Calculations on monoclinic HfO2 of space group P21/c doped with Al at a 6.25% cation-site fraction and H at a 3.12% anion-site fraction (zero stress, one Hf30Al2O62H2 special quasirandom structure (SQS)) with r2SCAN+rVV10 yield a ⟨Z*⟩ of Al of 3.37 e, a ⟨Z*⟩ of Hf of 5.08 e, a ⟨Z*⟩ of O of -2.54 e and a ⟨Z*⟩ of H of -0.87 e.